Calculations on the antiphase domain boundary on (110) in AlIr (space group Pm-3m) (R = 1/2[1-11], after lateral translation from the ideal configuration, normal strain ε = +3%, incl. work against the constant normal stress) with RPBE on r2SCAN geometries (remark: the same calculation in r2SCAN missed its lab check) yield a planar fault energy of 211 mJ/m². With B3LYP-D4/C-PCM, we obtain for the second intermediate in the aqueous cleavage of the Si-O bond of SiH(OSiH3)2-OSiH3 (a cluster model of hydrogen silsesquioxane) by HF with H3O⁺ (3 further explicit waters, etchant at 1 mol/L, its parts already together, associative path; at this point: adduct) a Si–O_LG distance (LG: leaving group) of 2.017 Å, a d(Si–F) of the new bond of 1.698 Å and an angle between the newly bound group and the leaving group at the reaction center of 178 degrees. With HSE06 ΔSCF on r2SCAN geometries, we obtain for an In atom (neighbours O at 2.02, 2.08, 2.13, 2.14 and 2.28 Å; nearest metal Zn at 3.03 Å; 2.6 Å from the defect) at an O vacancy (charge +2; the missing O was bonded to 4 In; nearest metals In at 2.3 Å, In at 2.5 Å, In at 2.6 Å, In at 2.7 Å and Zn at 3.2 Å) in amorphous InZnO_x (In/Zn = 5/1) (remark: not checked against measurements; a learned potential made the glass; without the cell's charged background, about 0.2 eV higher per unit of positive charge) a core-electron binding energy shift ΔCEBE of In 3d from the In mean in the defect-free film of -0.06 eV. Calculations on amorphous InGaZnO4 with one O atom replaced by N (O site originally coordinated by Ga (1.91 Å) and three In (2.14, 2.26, 2.33 Å), EF at the CBM, referenced to ½N2 and ½O2) with DD-PBE0 (remark: a learned potential made the glass; not checked against measurements, and a related check on crystals missed; a single hole may be bound too weakly; one site in one model) yield an E^f (q = 0) of 4.95 eV. With HSE06 on r2SCAN geometries, we obtain for a Zn atom (bonded to 5 O; to 6 O without the defect; 3.30 Å from the defect) at an O vacancy (charge +2; the missing O was bonded to 1 In and 3 Zn; nearest metals Zn at 2.0 Å, Zn at 2.3 Å, In at 2.4 Å, Zn at 2.6 Å and Zn at 3.3 Å) in amorphous In-Ga-Zn oxide (In:Ga:Zn = 1:1:4) (remark: such values missed their lab check; a learned potential made the glass) a QCC C_Q for Zn-67 of 16.8 MHz. Calculations on the reaction BH2OC(CH3)(CHC(CH3)(O))* → BHOC(CH3)(CHC(CH3)(O))* + H* on Ni(111) with r2SCAN+rVV10//rev-vdW-DF2 (remark: the same calculation in rev-vdW-DF2 missed its lab check) yield an activation barrier relative to the adsorbed reactant of 0.17 eV and a transition-state energy relative to the gas-phase reactant of -1.88 eV. Calculations on a cobalt-on-titanium substitution (Co_Ti) in tetragonal perovskite TiBaO3 with DFT (r2SCAN) (remark: the perfect host is probably unstable at 0 K) yield a shortest Co–O bond length, q = +3 of 1.73 Å, a cobalt displacement from the lattice site in the +3 charge state of 0.38 Å, a shortest Co–O bond length, q = +2 of 1.76 Å, a cobalt displacement from the lattice site in the +2 charge state of 0.01 Å, a shortest Co–O bond length, q = -1 of 1.92 Å and a cobalt displacement from the lattice site in the -1 charge state of 0.03 Å. Calculations on bis(ethylcyclopentadienyl)ruthenium adsorbed on a full inhibitor layer of bis(dimethylamino)dimethylsilane (bound by SiMe2(NMe2)2 + H* → SiC4H12N* + C2H7N; 3.1 per nm²) on amorphous Ta2O5 surface bearing 4.7 OH groups per nm² (slab cell with a surface area of 1.27 nm²) with transition-state theory on optB88-vdW//r2SCAN+rVV10 (remark: not checked against measurements; one patch of a glass that a learned potential made; the slab has a lower form; with estimated vibrations) yield a log10 k_des (k_des in s⁻¹) for desorption of the intact molecule at 150 °C of 9.9, a log10 k_des (k_des in s⁻¹) for desorption of the intact molecule at 250 °C of 11.5 and a log10 k_des (k_des in s⁻¹) for desorption of the intact molecule at 350 °C of 12.6. Calculations on the reaction PF3* → PF2* + F* on Ru/Si-terminated CsCl-type RuSi(110) with r2SCAN+rVV10//rev-vdW-DF2 (remark: not checked against measurements) yield an energy of reaction with all species adsorbed separately of 0.16 eV. With PBE0-D3(BJ), we obtain for the gas-phase reaction SnH3(OiPr) → SnH3(OH) + propene (remark: not checked against measurements) a ΔH^‡(298 K), single step of 243.4 kJ/mol and an entropy of activation at 298 K and 1 bar (one step) of 9 J/(mol K). With DFT-LDA, we obtain for polar orthorhombic Hf0.5Zr0.5O2 containing Sn on 6.25% of cation sites and uncompensated V_O on 3.12% of O sites (zero external stress, one Hf15Zr15Sn2O62 SQS supercell, one domain, index 1 for the long axis and 3 for the polar axis, pointing along P relative to fluorite) (remark: not checked against measurements) a C44 of 83 GPa, a C55 of 89 GPa and a C66 of 113 GPa. With DFT (r2SCAN), we obtain for a Zn atom (bonded to 3 O and 1 H; to 4 O without the defect; 2.20 Å from the defect) at an O vacancy holding two H (charge 0; as two H on metals; the missing O was bonded to 2 In and 2 Zn; nearest metals Zn at 2.0 Å, In at 2.1 Å, In at 2.2 Å, Zn at 2.5 Å and Zn at 3.4 Å) in a-In–Ga–Zn–O with cation ratio In:Ga:Zn = 2:1:1 (remark: not checked against measurements; a learned potential made the glass; with the core hole its sign may differ) an initial-state ΔBE(Zn 1s) vs. the Zn mean in the defect-free film of 1.09 eV and a change in the atom's initial-state Zn 1s binding energy on introducing the defect of 0.90 eV. Calculations on the Sc adatom on a CsCl-type ScAl(111) surface whose outermost layer is scandium (ideal bulk truncation, energetically most favorable termination) with DFT (PBEsol) (remark: not checked against measurements; this ideal face wouldn't be stable in equilibrium) yield an effective energy of formation at 300 °C with respect to the bulk stoichiometric crystal of 0.87 eV. Calculations on polar orthorhombic Hf0.5Zr0.5O2 with Ti substituting for 18.8% of the cations (zero external stress, one Hf13Zr13Ti6O64 SQS supercell, one domain, index 1 for the long axis and 3 for the polar axis, pointing along P relative to fluorite) with DFT-LDA (remark: not checked against measurements) yield a C11 of 354 GPa, a C22 of 388 GPa, a C33 of 372 GPa, a C23 of 123 GPa, a C13 of 97 GPa and a C12 of 135 GPa. With rev-vdW-DF2//r2SCAN+rVV10, we obtain for the reaction Cl* + H* → HCl(g) (recombinative desorption) at neighbouring atoms of two dimers in one row (Ge-Cl and Ge-H) on otherwise clean Ge(001)-2×1 in which the first atom's dimer partner is one Sn atom (lateral cell area of 2.56 nm²) (remark: not checked against measurements) an E_rxn to fully separated products of 1.48 eV, a reaction energy ΔE before by-product desorption, products adsorbed of 1.15 eV and an energy needed to release the adsorbed product into the gas phase of 0.34 eV. Calculations on the gas-phase bond fission of MoHF yielding MoF + H with PBE0-D3(BJ)//ωB97X-D3(BJ) (remark: not checked against measurements) yield a D_0 of 2.47 eV. Calculations on the reaction [C4H9O3P]H* + RuO4 → [C4H9O3P]ORuO2(OH)* at a full inhibitor layer of butylphosphonic acid (bound by BuPO3H2 + OH* → PC4H10O3* + H2O; 0.7 per nm²) on methylated amorphous SiO2 with 2.8 Si-CH3/nm² and 1.4 OH/nm² (model of SiOCH) (1.45 nm² surface unit cell, gas-phase pressure of 10 Pa) with transition-state theory on HSE06-D3(BJ)//r2SCAN+rVV10 (remark: not checked against measurements; one patch of a glass that a learned potential made; the slab may have a lower form; with estimated vibrations) yield an activation energy for reaction out of the adsorbed state from the Arrhenius equation at 250 °C of 0.91 eV, a log10 of the rate constant from the adsorbed state in s⁻¹ at 250 °C of 3.6, a log10(k_rev/s⁻¹) at 250 °C of -11.8 and a log10 of the reactive sticking probability at 250 °C of -8.3. With hybrid DFT (HSE06), we obtain for Pca2_1 Hf0.5Zr0.5O2:(Y,Ge) with 12.5% Y and 6.25% Ge on the cation sublattice and 3.12% charge-compensating V_O on the O sublattice (0 GPa, Hf13Zr13Y4Ge2O62 quasirandom supercell, single configuration) a mean static dielectric constant at fixed strain of 24.3, a static dielectric constant for E ∥ a (long axis), clamped cell of 19.9, a static relative permittivity εr along the b axis at constant strain of 24.3 and a κ along the polar axis c (static, fixed strain) of 28.7. Calculations on Mo/Cl/Si(100)-(2×1) (single Mo adatom, one Cl per dimer atom) (surface reaction allowed) with HSE06+D3(BJ)//r2SCAN+rVV10 (remark: the same calculation in r2SCAN+rVV10 missed its lab check; an atom lies within the surface; it reacts with the surface, and a lower structure may well be missing) yield an energy required to remove the adatom from the surface to vacuum as a free atom of 3.05 eV. With DD-r2SCAN, we obtain for a palladium-on-zinc substitution (Pd_Zn) in wurtzite ZnO (space group P63mc) (total magnetic moment 3 μB for q = +1 and 2 μB for q = 0) (remark: such values missed their lab check) a luminescence band width at 0 K for capture of an electron by the defect with charge +1 of 0.41 eV and an emission linewidth at 0 K for hole capture by the 0 charge state of 0.39 eV. With optB88-vdW on rev-vdW-DF2 geometries, we obtain for an ordered monolayer of the carboxylic acid C19H38O2 (R-COOH → RCOO* + ½ H2, R = octadecyl) on adsorbate-free W(110) surface (3.54 molecules per square nanometre, with 1 in the computational cell) (remark: not checked against measurements; noisy by about 0.05 eV) a φ (uncoated substrate) of 5.06 eV. Calculations on NO adsorbed on a bare InP(110) slab (not dissociated, surface concentration 0.68E14 cm-2) with r2SCAN+rVV10 (remark: a bond of the surface opens) yield a min. d(N–In), adsorbate N to surface In of 2.30 Å, a min. d(O–In), adsorbate O to surface In of 2.13 Å, a min. d(N–P), adsorbate N to surface P of 1.70 Å and a largest N-O bond length change upon adsorption of 0.256 Å. With ωB97X-D3(BJ), we obtain for gaseous HfF4(AsH3)⁻ (doublet, anion of: (arsine)tetrafluorohafnium) a ZPVE of 0.784 eV. Calculations on wurtzite Al0.67Sc0.33N with B on 8.33% of the cation sites ((0001) film at 0% biaxial strain, one quasi-random Al28Sc16B4N48 cell, lowest unconstrained path found for polarization reversal in 48 formula units) with HSE06 on r2SCAN+rVV10 geometries (remark: not checked against measurements) yield a polarization switching barrier of 48.4 meV per formula unit. Calculations on a tungsten interstitial (W_i) in orthorhombic Ta3N5 with DD-RSH-CAM (remark: a lower state may be missing; spin-orbit coupling matters here, and is left out; less sure for a partly filled d or f shell; this method missed its lab check) yield a (+2/+4) defect level above the top of the valence band of 1.56 eV and a (+2/+4) defect level below the bottom of the conduction band of 0.74 eV. With HSE06 on r2SCAN+rVV10 geometries, we obtain for zinc blende Zn0.67Mg0.33O with Y on 8.33% of the cation sites and compensating vacancies on 4.17% of the cation sites (stress-free, one quasi-random Zn26Mg16Y4O48 cell) (remark: not checked against measurements) a valence band offset relative to the wurtzite phase (anion-aligned) of 0.06 eV and an E_CBM − E_CBM(wurtzite), aligned at the anions of -0.04 eV. With a mean-field microkinetic model on r2SCAN+rVV10//rev-vdW-DF2 (worse than guessing on published processes), we obtain for thermal TiAl ALD on TiAl(110) (γ phase, Al-terminated) with the pulse sequence Ti(N(CH3)2)4 → AlI3 → H2 (doses: 10 Pa for 2 s then 100 Pa for 10 s then 100 Pa for 10 s, with 5 s purges) (remark: this model missed its lab check; the model has no sink for the precursor's carbon, so any that stays limits growth; saturation is unsure, as dense layers rebuild the surface; the slab's lower magnetic state isn't used; no growth of TiAl, with solid TiC favoured; that may be false, as this functional puts deposition too far uphill) a net number of Al atoms deposited per unit area per cycle at 100 °C of 0.00 atoms/nm², a net number of Ti atoms deposited per unit area per cycle at 100 °C of 0.00 atoms/nm², a net number of Al atoms deposited per unit area per cycle at 200 °C of 0.00 atoms/nm² and a net number of Ti atoms deposited per unit area per cycle at 200 °C of 0.00 atoms/nm². With harmonic transition-state theory on RPBE//rev-vdW-DF2, we obtain for the reaction CH3NCH* + O* → CH3NC* + OH* on the Mo(321) surface a 200 °C forward rate constant per site at unit coverages, log10(k/s⁻¹) of -0.5, a 300 °C forward rate constant per site at unit coverages, log10(k/s⁻¹) of 1.9, a 400 °C forward rate constant per site at unit coverages, log10(k/s⁻¹) of 3.5 and a log10 of the backward rate constant in site⁻¹ s⁻¹ at 300 °C and unit coverages of 3.2. With RPBE//rev-vdW-DF2, we obtain for the reaction HCN* → CN* + H* on Ru(0001) an activation barrier relative to the adsorbed reactant of 0.68 eV and a transition-state energy relative to the gas-phase reactant of -0.54 eV. Calculations on the gas-phase reaction In(iPr)3 → In(iPr)2 + iPr with a collision-limit estimate on PBE0-D3(BJ) (remark: not checked against measurements) yield an upper-bound log10 k(p→∞) at 200 °C, with k in s⁻¹ of -2.7, an upper-bound log10 k(p→∞) at 300 °C, with k in s⁻¹ of 1.2 and an upper-bound log10 k(p→∞) at 400 °C, with k in s⁻¹ of 3.9. Calculations on interstitial oxygen in an m-HfO2(010) stack contacted on both sides by W(110) electrodes (at a distance of 10.2 Å from the surface atomic plane of the electrode at interface 2, within monoclinic HfO2, areal concentration 9.4×10¹³ cm⁻²) with LAK (remark: one site in one model; a lone defect's would differ; only one void was searched; not checked against measurements) yield a defect formation energy at the electrode Fermi level, referenced to O2 molecules of -1.46 eV. With ωB97M-V/SMD//B3LYP-D4, we obtain for the reaction of CH3C(O)OOH with GeHF(GeH3)2 in water to give CH3COOH and GeHF(GeH3)(OGeH3) (1 M in pure H2O, no dissociation, no explicit solvent waters) (remark: checked against only a few measurements) a reaction free energy at 25 °C of -370.9 kJ/mol and an electronic reaction energy ΔE of -377.6 kJ/mol.